DFT results

unsupported 6-cation-layer (011) slab cleaved from ferroelectric o-ZrO₂ (Pca21), P along [001], double-sided H₂O adsorption (3 per face) with 1 H⁺ removed at P+ and re-adsorbed at P−, all per 38 Å² cell
functional: HSE06 on r2SCAN+rVV10 geometries
remark: not checked against measurements; some molecules are loosely bound and turn easily; sensitive to the arrangement of H; the k-mesh can miss a band edge
electron affinity (positive polarization face): 1.20 eV
electron affinity (negative polarization face): 1.93 eV

(112̄0) slab in vacuum with 10 cation layers cleaved from bulk wurtzite AlN (space group P6_3mc), surface loading of 4 H₂O for every 27 Å² of each face
functional: r2SCAN+rVV10
remark: not checked against measurements; some molecules are loosely bound and turn easily; sensitive to the arrangement of H; the k-mesh can miss a band edge
EA (bulk band edge, mean of both faces): 1.06 eV